Simulation summary

[PBEsol on r2SCAN+rVV10 geometries] rutile TiO2 with 1 Ti replaced by Zr in a supercell of 8 formula units, (110)-oriented film, pseudomorphic on IrO2, P1 symmetry, axes of the ideal rutile cell with a ≤ b (remark: not checked against measurements; for one orientation of the dopants): mean Born effective charge of O along a = -3.16 e, mean Born effective charge of O along b = -3.16 e, mean Born effective charge of O along c = -3.41 e
[PBEsol on r2SCAN+rVV10 geometries] perovskite compound SrTiO3, (111) film, 0% epitaxial strain, R3c structure, pseudocubic cell with a ≤ b ≤ c (remark: not checked against measurements; its symmetry isn't settled): mean Born effective charge of O along a = -3.24 e, mean Born effective charge of O along b = -3.24 e, mean Born effective charge of O along c = -3.24 e
[PBEsol on r2SCAN+rVV10 geometries] rutile TiO2 with 1 Ti replaced by Zr in a supercell of 8 formula units, commensurately strained (110) thin film on MoO2, film space group Cm, ideal rutile frame with b ≥ a (remark: not checked against measurements; for one orientation of the dopants): mean Born effective charge of O along a = -2.70 e, mean Born effective charge of O along b = -2.70 e, mean Born effective charge of O along c = -3.58 e
[PBEsol on r2SCAN+rVV10 geometries] rutile TiO2 with 4 Al_Ti and 2 V_O per 12-f.u. cell, lowest arrangement found, stress-free, space group Pmma, the ideal rutile cell's axes a ≤ b (remark: not checked against measurements): mean Born effective charge of O along a = -2.37 e, mean Born effective charge of O along b = -2.37 e, mean Born effective charge of O along c = -2.86 e
[PBEsol on r2SCAN+rVV10 geometries] perovskite compound LaAlO3, (111) film, -2% epitaxial strain, C2/m structure, pseudocubic cell with a ≤ b ≤ c (remark: not checked against measurements; its symmetry isn't settled): mean Born effective charge of O along a = -2.44 e, mean Born effective charge of O along b = -2.46 e, mean Born effective charge of O along c = -2.46 e
[PBEsol on r2SCAN+rVV10 geometries] rutile TiO2 with 1 Ti replaced by Mg and 1 oxygen vacancy in a supercell of 8 formula units, epitaxial (110) film at a biaxial strain of 0%, most stable of the arrangements tested, Cm phase, in the ideal rutile frame with a ≤ b (remark: not checked against measurements; for one orientation of the dopants): mean Born effective charge of O along a = -2.72 e, mean Born effective charge of O along b = -2.72 e, mean Born effective charge of O along c = -3.15 e
[PBEsol on r2SCAN+rVV10 geometries] perovskite SrTiO3 with 2 N for O and 1 O vacancy in 8 formula units, lowest arrangement found, stress-free, space group Pm, pseudocubic axes a ≤ b ≤ c (remark: not checked against measurements): mean Born effective charge of O along a = -3.33 e, mean Born effective charge of O along b = -3.02 e, mean Born effective charge of O along c = -3.15 e, mean Born effective charge of N along a = -2.00 e, mean Born effective charge of N along b = -4.09 e, mean Born effective charge of N along c = -3.91 e
[PBEsol on r2SCAN+rVV10 geometries] rutile TiO2 with 2 Ti replaced by Sc and 1 oxygen vacancy in a supercell of 8 formula units, (110) film held at 0% biaxial epitaxial strain, most favorable configuration found, Imm2 (No. 44), ideal rutile coordinate system with a ≤ b (remark: not checked against measurements; for one orientation of the dopants): mean Born effective charge of O along a = -2.70 e, mean Born effective charge of O along b = -2.70 e, mean Born effective charge of O along c = -3.12 e
[PBEsol on r2SCAN+rVV10 geometries] SrTiO3 perovskite with 1 Ti on Sr sites and 1 strontium vacancy per 4 f.u., lowest-energy config. found, stress = 0, SG P1, pseudocubic a ≤ b ≤ c (remark: not checked against measurements): mean Born effective charge of O along a = -2.79 e, mean Born effective charge of O along b = -2.73 e, mean Born effective charge of O along c = -2.44 e
[PBEsol on r2SCAN+rVV10 geometries] anatase-phase TiO2 with 1 Al substituted for Ti and 1 H inserted interstitially in a cell of 16 formula units, most stable of the configurations tested, unstressed, P1 space group, axes in the ideal anatase setting with a ≤ b (remark: not checked against measurements): mean Born effective charge of O along a = -3.16 e, mean Born effective charge of O along b = -3.09 e, mean Born effective charge of O along c = -2.73 e, mean Born effective charge of H along a = 0.59 e, mean Born effective charge of H along b = 0.62 e, mean Born effective charge of H along c = 0.46 e
[PBEsol on r2SCAN+rVV10 geometries] perovskite compound CaHfO3, biaxially strained (001) film, ε = +2%, space group P21/m, pseudo-cubic frame with a ≤ b (remark: not checked against measurements): mean Born effective charge of O along a = -2.68 e, mean Born effective charge of O along b = -2.64 e, mean Born effective charge of O along c = -2.71 e
[PBEsol on r2SCAN+rVV10 geometries] perovskite-phase CaTiO3 with 1 nitrogen and 1 fluorine co-substituted for oxygen in every 8 formula units, lowest-energy config. found, stress = 0, SG P1, pseudocubic a ≤ b ≤ c (remark: not checked against measurements): mean Born effective charge of O along a = -3.18 e, mean Born effective charge of O along b = -3.18 e, mean Born effective charge of O along c = -2.83 e, mean Born effective charge of N along a = -1.83 e, mean Born effective charge of N along b = -1.84 e, mean Born effective charge of N along c = -5.72 e